- HfWTi2O8 (space group Cmm2), neutral Hf-on-Ti antisite (site 1 of 2), 24-atom cell: PBE density of states within about 0.4 eV of the Fermi level 0.365 states/eV per atom, spin polarisation near the Fermi level 37.81 %, net spin moment of the cell 1.977 μB, largest spin moment on one atom 0.860 μB
- Sn2GeTe3Se3, sheet: PBE+D3(BJ) density of states within about 0.4 eV of the Fermi level 0.390 states/eV per atom
- La4Sb3 (space group I-43d), neutral Sb vacancy, 28-atom cell: LAK density of states within about 0.4 eV of the Fermi level 0.911 states/eV per atom
- TaNb2C3 (space group P2/m), Va_C^{×} defect (site 3 of 4), supercell of 24 atoms: PBEsol density of states within about 0.4 eV of the Fermi level 0.354 states/eV per atom
- BaCuZnAs2 (space group I-4m2), Ni_Zn defect, 20% Ni doping: PBE density of states within about 0.4 eV of the Fermi level 0.412 states/eV per atom
- Ag6AsNO8 (space group P23): PBE+D3 (remark: doubtful) density of states within about 0.4 eV of the Fermi level 0.094 states/eV per atom
- Li2CSe3 (space group P63/mcm), Va_Se^{×} defect, supercell of 36 atoms: PBE density of states within about 0.4 eV of the Fermi level 0.149 states/eV per atom
- Zr6CuBi2 (space group P-62m), Hf_Zr defect (11-fold site), 8.33% Hf doping: PBE density of states within about 0.4 eV of the Fermi level 0.805 states/eV per atom
- Si2CGe (space group Cm), Va_Ge^{×} defect (site 3 of 3), supercell of 36 atoms: PBE density of states within about 0.4 eV of the Fermi level 0.159 states/eV per atom
- Ti2GeSi3 (space group C2), Zr_Ti defect (next to 3 Ge and 7 Si), 1 out of 12: PBE density of states within about 0.4 eV of the Fermi level 0.362 states/eV per atom
- NbW3S8 (space group P-6m2): r2SCAN (remark: doubtful) density of states within about 0.4 eV of the Fermi level 0.180 states/eV per atom
- HfTi2N3 (space group P-3m1), Se_N defect (next to 3 Hf and 3 Ti), 16.7% Se doping: LDA density of states within about 0.4 eV of the Fermi level 0.430 states/eV per atom
- Hf2ZrSe3Te3 (space group P3m1), Cl_Te defect (site 1 of 3), 8.33% Cl doping: r2SCAN+D3(BJ) (remark: doubtful) density of states within about 0.4 eV of the Fermi level 0.186 states/eV per atom
- TaWMoP3 (space group P3m1), Va_P^{×} defect (next to 3 Mo and 3 Ta), supercell of 24 atoms: PBE density of states within about 0.4 eV of the Fermi level 0.522 states/eV per atom
- TaNb2V3N6 (space group P-6): PBEsol density of states within about 0.4 eV of the Fermi level 0.251 states/eV per atom, energy of mixing from TaVN2 and NbVN2 in the P-6 structure 3.584 meV/atom
- MgSe2 (space group P63/mmc), Br_Se defect, 1 out of 16: optB88-vdW density of states within about 0.4 eV of the Fermi level 0.237 states/eV per atom
- Sn3SiGe4 (space group P3m1), Ga substituting for Si, 1 in 4: PBEsol density of states within about 0.4 eV of the Fermi level 0.133 states/eV per atom
- CaRuO3 (calcium ruthenium trioxide) (space group I4/mcm): PBEsol density of states within about 0.4 eV of the Fermi level 0.682 states/eV per atom, spin polarisation near the Fermi level -10.71 %, largest spin moment on one atom 0.241 μB
- ZrTaB2 (space group R-3m), Cl_B defect, 12.5% Cl doping: r2SCAN density of states within about 0.4 eV of the Fermi level 0.284 states/eV per atom
- Nb2AlC MAX phase, Va_Nb^{×} defect, supercell of 32 atoms: PBEsol density of states within about 0.4 eV of the Fermi level 0.397 states/eV per atom
- AgTa2Sb3 (space group P-4m2), neutral Sb vacancy (5-fold site), 24-atom cell: PBE density of states within about 0.4 eV of the Fermi level 0.594 states/eV per atom
- Hf3Ti2N5 (space group R-3m), Sn_Ti defect, 25% Sn doping: PBEsol density of states within about 0.4 eV of the Fermi level 0.289 states/eV per atom
- Fe7Co (space group Im-3m), Fe_Co^{×} defect, supercell of 32 atoms: r2SCAN density of states within about 0.4 eV of the Fermi level 0.610 states/eV per atom, spin polarisation near the Fermi level -53.52 %, net spin moment of the cell 81.56 μB, largest spin moment on one atom 2.812 μB
- Nb3MoN4 (space group Pmm2): r2SCAN density of states within about 0.4 eV of the Fermi level 0.241 states/eV per atom